TiPdSi2 (space group Pmc21), (010) surface, 9.5 Å film
functional: optB88-vdW
work function: 4.67 eV

(001)-oriented tetragonal tungsten silicide surface (space group I4/mmm, no. 139), 7.8 Å slab
functional: DFT-PBE
work function: 4.51 eV
experiment: WSi2 (I4/mmm): work function 4.62 eV

(100)-oriented FeNiB2 surface (space group Pmn2_1, no. 31), 6.1 Å slab
functional: DFT-PBE
remark: doubtful
work function: 5.19 eV

(110)-oriented Fe2CoNi surface (space group P4/mmm, no. 123), 8.1 Å slab
functional: AM05
remark: doubtful: the cells may differ in a second way, such as a distortion that only some of them made, so their differences needn't come from the stated change
work function: 4.51 eV